Calculated properties

We ran r2SCAN+D3(BJ) on HfPtS4 (space group P2/m) (-1.5% biaxial strain in the (100) plane) and found that its V/N is 20.1 Å³/atom.

We ran PET-OMat-S (machine-learned potential) on tetragonal ordered ZnS0.4Se0.6 (space group I-4m2, tetragonal) and found that its V/N is 22.2 Å³/atom.

When LiBaP (space group P-62m) is calculated with GW (G₀W₀@PBE), the calculated band-gap energy is 1.42 eV.

We ran PBEsol on monoclinic ordered Ge0.5Si0.5O2 (space group P2_1, monoclinic) and found that its V/N is 14.6 Å³/atom.

We ran vdW-DF-cx on Heusler Fe2SnTi and found that its mean density of states in a window of roughly ±0.2 eV centred on EF is 0.273 states/eV per atom and its mean carrier speed at the Fermi energy is 1.512 10⁵ m/s.

In the lab, unstrained La2O7Ti2 (P21) shows an optical gap of 4.0 eV. We ran HSEsol on La2O7Ti2 pyrochlore (+2% biaxial strain parallel to (110)) and found that its calculated band-gap energy is 4.23 eV.

When trigonal CHfN2Ti2 (space group P3m1, trigonal) is calculated with r²SCAN, the E_form is -1.68 eV per atom.

We ran PBEsol on trigonal Co2RuSi6 (space group P-3m1, trigonal) and found that its V/N is 13.2 Å³/atom.

When monoclinic HfO2 (-1% biaxial strain parallel to (010)) is calculated with PBEsol, the electron effective mass is 1.16 m₀.

As measured, CrSb (P63/mmc) has an ordered moment of 2.7 μB (for Cr, 298 K, neutron diffraction). When NiAs-type CrSb (space group P63/mmc) (spins ferromagnetic) is calculated with r²SCAN, the mean density of states in a window of roughly ±0.2 eV centred on EF is 0.470 states/eV per atom, the mean carrier speed at the Fermi energy is 4.412 10⁵ m/s, the degree of spin polarisation around EF is 75.19 % and the maximum local spin moment is 3.375 Bohr magnetons.

We ran PET-MAD-S 1.6 (machine-learned potential) on hexagonal Ga2Y (space group P6/mmm, hexagonal) and found that its C44 is 49.80 GPa, its Poisson's ratio (Voigt–Reuss–Hill average) is 0.243, its polycrystalline longitudinal elastic wave velocity vl is 4.724 km s⁻¹, its transverse acoustic velocity vT in polycrystalline form is 2.752 km s⁻¹ and its ΘD (elastic) is 331.1 K.

When Si (space group Ia-3) is calculated with rSCAN (remark: doubtful: it includes the strain energy of another functional's geometry), the ΔE vs. the cubic diamond phase is 186.2 meV per atom.